Calculated properties

ZnRh₅ (space group P4/mmm, tetragonal), (101) facet, 5.2 Å film
functional: EV93
computed bandgap energy: 0.00 eV

Mg₄KSb₃ (space group P4/mmm, tetragonal), neutral vacancy on the Sb sublattice (8-fold site), 32-atom cell
functional: r2SCAN0
largest atomic spin magnetic moment: 0.023 μ_B